4H-SiC, Rh_{C}, 4H polytype, quasi-cubic (k) C site, charge -1, Rh relaxed off the site
functional: PBEsol (partly with r²SCAN force constants) + T-matrix
remark: not checked against measurements; the defect's scattering is probably a little low; a charged defect's resonance can depend on the cell's size; from a small supercell, whose images affect the defect strongly
frequency of the lowest phonon-scattering resonance, sharp or broad, determined from scattering phase shifts: 4.2 THz